## p(2×1)-O/Mo(110) with O at 0.5 ML in 3-fold hollow sites, one impact of a neutral 50 eV Ar atom, incident at 55° from the normal, on a line that passes 1.28 Å from O 1.1 Å above the top and 1.56 Å from Mo at the top, slab at 0 K, depths below the host's highest atom, negative above it
r2SCAN molecular dynamics results
remark: one trajectory, not a mean
potential energy change ΔV at 26.8 fs along the trajectory: 5.74 eV
potential energy change ΔV at 31.5 fs along the trajectory: 7.16 eV
potential energy change ΔV at 50.7 fs along the trajectory: 11.85 eV
potential energy change ΔV at 61.7 fs along the trajectory: 16.52 eV
potential energy change ΔV at 80.2 fs along the trajectory: 12.31 eV
potential energy change ΔV at 104 fs along the trajectory: 13.91 eV

## Si(110) with an on-top H monolayer (one per top Si) plus an additional 0.8 HF per nm², recoil ejection of F from the surface, outermost F coordinated to 1 Si of the surface, one run after a 7.243 eV kick straight out along the normal, lateral cell area 1.25 nm², 0 K
r2SCAN molecular dynamics results
potential energy change ΔV at 6.53 fs along the trajectory: 1.52 eV
potential energy change ΔV at 14.21 fs along the trajectory: 3.19 eV
potential energy change ΔV at 23.13 fs along the trajectory: 4.32 eV
potential energy change ΔV at 33.63 fs along the trajectory: 5.07 eV
potential energy change ΔV at 45.63 fs along the trajectory: 5.62 eV
potential energy change ΔV at 60.63 fs along the trajectory: 5.95 eV

## (110) surface of aluminum, initially bare, with 13.3 fluorine atoms added per square nanometer, recoil ejection of F from the surface, outermost F coordinated to 1 Al of the surface, one run after a 9.392 eV kick straight out along the normal, lateral cell area 0.90 nm², 0 K
r2SCAN molecular dynamics results
potential energy change ΔV at 5.65 fs along the trajectory: 1.30 eV
potential energy change ΔV at 11.98 fs along the trajectory: 3.10 eV
potential energy change ΔV at 18.04 fs along the trajectory: 4.36 eV
potential energy change ΔV at 26.5 fs along the trajectory: 5.48 eV
potential energy change ΔV at 36.17 fs along the trajectory: 6.15 eV
potential energy change ΔV at 48.54 fs along the trajectory: 6.45 eV

## fluorinated monoclinic HfO2(-111), with 18.3 F per nm², one impact of a neutral 25 eV Ne atom, incident along the normal, on a line that passes 1.14 Å from F 1.0 Å above the top and 1.30 Å from Hf 0.5 Å below the top, slab at 0 K, depths below the host's highest atom, negative above it
r2SCAN molecular dynamics results
remark: one trajectory, not a mean
potential energy change ΔV at 31.8 fs along the trajectory: 11.16 eV
potential energy change ΔV at 65.4 fs along the trajectory: 15.77 eV
potential energy change ΔV at 107.3 fs along the trajectory: 14.76 eV
potential energy change ΔV at 149 fs along the trajectory: 14.59 eV
potential energy change ΔV at 223.6 fs along the trajectory: 13.02 eV

## OCH₃-functionalized α-cristobalite SiO₂(101) at 4.9 nm⁻², recoil ejection of O from the surface, O atom 3.31 Å below the topmost atom, with 2 O-Si bonds to the surface, 12.02 eV recoil along the outward surface normal, 1.63 nm² cell, 0 K, single trajectory
r2SCAN molecular dynamics results
potential energy change ΔV at 4.59 fs along the trajectory: 1.91 eV
potential energy change ΔV at 9.95 fs along the trajectory: 5.61 eV
potential energy change ΔV at 17.44 fs along the trajectory: 8.49 eV
potential energy change ΔV at 26.44 fs along the trajectory: 9.35 eV
potential energy change ΔV at 39.94 fs along the trajectory: 10.09 eV
potential energy change ΔV at 56.44 fs along the trajectory: 10.31 eV

## fluorinated α-Al2O3(0001), with 15.3 bridging F per nm², then modified (O replaced by 2 F: 0.7 per nm²), recoil ejection of F from the surface, outermost F coordinated to 1 Al of the surface, one run after a 8.38 eV kick straight out along the normal, lateral cell area 1.37 nm², 0 K
r2SCAN molecular dynamics results
potential energy change ΔV at 6.11 fs along the trajectory: 1.95 eV
potential energy change ΔV at 13.46 fs along the trajectory: 4.03 eV
potential energy change ΔV at 21.12 fs along the trajectory: 5.27 eV
potential energy change ΔV at 32.84 fs along the trajectory: 6.30 eV
potential energy change ΔV at 47.78 fs along the trajectory: 6.98 eV
potential energy change ΔV at 65.56 fs along the trajectory: 7.30 eV

## initially bare TiN(100), after 11.2 exchanges per nm² of N for 2 O, one impact of a neutral 25 eV Ar atom, incident along the normal, aimed at a point 0.1 Å from the highest Ti atom, on a line that passes 0.10 Å from Ti at the top and 1.69 Å from O 0.4 Å above the top, slab at 0 K, depths below the host's highest atom, negative above it
r2SCAN molecular dynamics results
remark: one trajectory, not a mean
potential energy change ΔV at 1.2 fs along the trajectory: -0.02 eV
potential energy change ΔV at 7.1 fs along the trajectory: -0.04 eV
potential energy change ΔV at 13 fs along the trajectory: -0.02 eV
potential energy change ΔV at 18.9 fs along the trajectory: 0.78 eV
potential energy change ΔV at 26.2 fs along the trajectory: 10.76 eV
potential energy change ΔV at 28.8 fs along the trajectory: 15.83 eV

## H-capped Si₀.₅Ge₀.₅(100)-(2×1) surface (one H per dimer atom) to which 3.3 O per nm² have been added, recoil ejection of SiO from the surface, E_kick = 14.81 eV away from the surface along its normal, on SiO as a whole incl. bridging ligands, single run, 3 Si-Ge and 1 O-Si anchoring bonds, Si 3.54 Å below the topmost atom, 1.22 nm² cell, 0 K
r2SCAN molecular dynamics results
potential energy change ΔV at 69.55 fs along the trajectory: 9.08 eV
potential energy change ΔV at 80.13 fs along the trajectory: 8.68 eV
potential energy change ΔV at 92.13 fs along the trajectory: 8.81 eV
potential energy change ΔV at 104.11 fs along the trajectory: 9.12 eV
potential energy change ΔV at 115.8 fs along the trajectory: 8.41 eV
potential energy change ΔV at 127.72 fs along the trajectory: 8.41 eV

## (0001) surface of β-Si₃N₄ bearing 6.0 NH₂ and 6.0 NH per nm², with 4.0 NH₂ per nm² replaced by F, one impact of a neutral 50 eV Ar atom, normal incidence, impact parameters 1.43 Å to F (0.2 Å deep) and 1.64 Å to H (0.8 Å deep), slab at 0 K, depth measured from the topmost host atom, positive inward
r2SCAN molecular dynamics results
remark: one trajectory, not a mean
potential energy change ΔV at 0.8 fs along the trajectory: -0.03 eV
potential energy change ΔV at 5 fs along the trajectory: 0.09 eV
potential energy change ΔV at 9.2 fs along the trajectory: 1.12 eV
potential energy change ΔV at 13.4 fs along the trajectory: 5.09 eV
potential energy change ΔV at 17.8 fs along the trajectory: 10.72 eV
potential energy change ΔV at 23.7 fs along the trajectory: 20.59 eV

## bare MgO(100), one impact of a neutral 15 eV Ar atom, incident along the normal, on a line that passes 1.09 Å from O at the top and 1.11 Å from Mg at the top, slab at 0 K, depths below the host's highest atom, negative above it
r2SCAN molecular dynamics results
remark: the total energy wasn't well conserved; one trajectory, not a mean
potential energy change ΔV at 1.3 fs along the trajectory: -0.03 eV
potential energy change ΔV at 8.9 fs along the trajectory: -0.04 eV
potential energy change ΔV at 16.6 fs along the trajectory: 0.15 eV
potential energy change ΔV at 24.3 fs along the trajectory: 1.57 eV
potential energy change ΔV at 33.2 fs along the trajectory: 6.84 eV
potential energy change ΔV at 35.5 fs along the trajectory: 7.77 eV

## monoclinic ZrO₂ (1̄11) slab, initially bare and then modified by exchanging O for 2 F (6.8 per nm²), recoil ejection of ZrF from the surface, 14.21 eV recoil along the outward surface normal applied to ZrF as a unit, bridging ligands included, 4 Zr-O, 3 Zr-F and 1 F-Zr surface bonds, Zr 2.95 Å beneath the topmost atom, 1.33 nm² supercell, T = 0 K, single MD trajectory
r2SCAN molecular dynamics results
remark: may be off, as the trajectory didn't conserve energy well
potential energy change ΔV at 107.62 fs along the trajectory: 8.04 eV
potential energy change ΔV at 136.34 fs along the trajectory: 8.74 eV
potential energy change ΔV at 175.34 fs along the trajectory: 9.56 eV
potential energy change ΔV at 217.34 fs along the trajectory: 9.55 eV
potential energy change ΔV at 253.34 fs along the trajectory: 9.72 eV